{"formula": "Rh2TaGa", "sg": "No. 139", "xc": "r²SCAN", "formation enthalpy [eV atom⁻¹]": -0.72}
{"formula": "Ni5Pt2Cu2", "sg": "C2/m", "xc": "r²SCAN", "number of 3d electrons per nickel atom in filled states": 8.8, "mean energy of the filled nickel 3d states measured from the Fermi level [eV]": -2.09, "number of 5d electrons per platinum atom in filled states": 9.1, "mean energy of the filled platinum 5d states measured from the Fermi level [eV]": -3.84, "number of 3d electrons per copper atom in filled states": 9.7, "mean energy of the filled copper 3d states measured from the Fermi level [eV]": -2.84}
{"formula": "CaPt2Sn4", "sg": "No. 62", "xc": "r²SCAN", "mean Bader charge on calcium atoms [e]": 1.38, "mean Bader charge on platinum atoms [e]": -1.38, "mean Bader charge on tin atoms [e]": 0.35}
{"formula": "ZrVW", "sg": "Imma", "xc": "r²SCAN", "DOS at the Fermi level [per eV per atom]": 1.17}